{"formula": "Pr2H2Br3Cl", "sg": "P3m1", "xc": "r2SCAN+rVV10", "valence-band separation Ev1 − Ev2 [eV]": 0.20}
{"formula": "silver aluminum disulfide", "sg": "No. 33", "xc": "r2SCAN + SOC", "hole-band spin splitting [meV]": 34, "conduction band spin-splitting energy [meV]": 0.00}